Calculated properties

- tetragonal Na2AlH5 (P4/mmm): DFT (LDA) cell volume per atom 11.3 Å3/atom
- tetragonal Y2TaNbSn2 (P-4m2): DFT-r2SCAN D_calc 7.982 g cm⁻³, average nearest-neighbour interatomic distance 2.980 Å, lattice parameter a 4.212 Å, c-axis lattice parameter 8.080 Å, average distance from the Sn site to its 9 nearest neighbors 3.030 Å
- tetragonal HfPdMn (I4mm): DFT-r2SCAN (remark: not the ground state) D_calc 11.11 g cm⁻³, average nearest-neighbour interatomic distance 2.777 Å, lattice parameter a 3.290 Å, c-axis lattice parameter 9.385 Å, average distance from the Mn site to its 10 nearest neighbors 2.869 Å
- LiNbO3-type ZnGeO3 (R3c), -2.4% biaxial strain in the (11-20) plane: MS-B86bl median of the energy distribution of optical transitions 9.741 eV, elastic strain energy 15.04 meV/atom, average in-plane stress (tensile positive) -9.212 GPa
- rhombohedral ScIr2Ga4 (R-3m): DFT-PBEsol (remark: without LO-TO splitting) highest-frequency Γ mode without LO–TO splitting 279 cm-1
- MgRh4ZnGa2 (I-4m2): PET-OMat-S (machine-learned potential) VRH shear modulus G 81.02 GPa, Young's modulus (Voigt–Reuss–Hill average) 208.1 GPa, frequency of the highest optical mode at Γ in the computed cell 314.3 cm-1, relative energy taking the P4/mmm atomic ordering with 100% unlike-species pairs as zero 9.759 meV/atom, Poisson's ratio (Hill) 0.284, longitudinal acoustic velocity (polycrystalline average) 5.340 km/s
- orthorhombic ZrTaSiGe (Pmmm): revTPSS formation enthalpy -0.45 eV per atom
- tetragonal V5Mo2 (I4/mmm): optB88-vdW D(E) averaged from about 0.2 eV below to about 0.2 eV above EF 1.251 states/eV per atom